| formula | space group | system | method | result |
|---|---|---|---|---|
| intermetallic Pt3Au6ZnHg2 | Cmm2, #35 | - | r2SCAN+D3(BJ) | density of states N(E) averaged over approximately EF ± 0.4 eV 0.295 states/eV per atom; ΔH_mix relative to PtAu2Zn (P4mm) and PtAu2Hg (P4mm) 16.46 meV atom⁻¹ |
| RuO2 | P42/mnm | - | WC | lowest zone-center optical phonon frequency (negative if imaginary) 171.4 1/cm |
| intermetallic VZn2 | P6/mmm, #191 | on the lattice of VCu2 | DFT-r2SCAN | density of states N(E) averaged over approximately EF ± 0.2 eV 0.595 states/eV per atom; average Fermi velocity 4.082 10⁵ m/s; spin polarization near the Fermi level 35.26 %; largest on-site spin moment 1.434 μ_B; free-carrier plasma energy averaged over all directions 5.029 eV; intraband plasma frequency ωp (E ∥ ab) 3.596 eV |
| CaCo2SiPb | I4mm, #107 | - | BEEF-vdW | average volume per atom 18.7 Å³ per atom |